{"compound": "Rb2SF6", "space_group": "Pc", "system": "ion: Rb, by: vacancy, directions: 1", "method": "a learned potential (on structures that it relaxed and DFT didn't)", "diffusion barrier of rubidium vacancies along the easiest route, computed with a machine-learning force field (MLFF) [eV]": 0.28}